| Compound | Space group | Case | Functional | Remark | Result |
|---|---|---|---|---|---|
| CsIrS₂ | No. 166 | - | PBEsol | - | electron effective mass 0.36 m0 |
| ScTiInAl | I4/mmm | - | r2SCAN | without LO-TO splitting | highest optical phonon frequency at Γ 310 cm-1 |
| ZnCd₃As₄O₁₄ | No. 5 | - | PBEsol | - | bulk elastic modulus 101 GPa |
| Sc₄Au₃In | No. 166 | under an applied pressure of 1.5 GPa | rMS-RPBEl | - | density of electronic states g(E) within roughly 0.2 eV on either side of the Fermi level 0.650 states/eV per atom |